When an ultrathin sheet of Cl₂Co (uniaxial strain εyy = +1%, y in-plane and ⊥ shortest lattice vector) is calculated with HSEsol, the CBM depth below vacuum is 4.19 eV. When an ultrathin sheet of Cd₅O₆Sn is calculated with r²SCAN (remark: doubtful), the CBM depth below vacuum is 3.27 eV.